DFT results

formula & symmetry & system & method & remark & formation energy above that of the most favorable Zn site, at the Co-rich extreme where the formation energy of a native defect falls to zero [eV] & formation energy above that of the most favorable Zn site, at the Si-rich extreme where the formation energy of a native defect falls to zero [eV] & E$_f$ − E$_f$,min for Zn sites at mid-range chemical potentials [eV] \\
\hline
CoSi2 & Fm-3m & added Zn atom, having taken the site of one Co, which it pushed off & r2SCAN & not checked against measurements & 0.48 & 1.07 & 0.60 \\